Calculated properties

* non-crystalline SiO₂ with 4.1 surface OH per nm², reaction O-H* + SiPh(OMe)3 → O-Si(OMe)3* + C6H6 (first ligand exchange), 1.45 nm² surface cell: rev-vdW-DF2//r²SCAN+rVV10 (remark: r2SCAN+rVV10 missed its lab check on barriers; one patch of a glass that a learned potential made) activation energy with respect to the adsorbed reactant 1.64 eV, TS energy vs. separated reactants 0.27 eV, reverse barrier from the adsorbed products 2.27 eV, overall reaction barrier, maximum energy rise from any state to a subsequent state, including product desorption 1.64 eV